DFT results

hybrid DFT (HSE06) gives monoclinic Sr3Al2Bi4 [C2/c] a calculated VBM–CBM gap of 0.6 eV.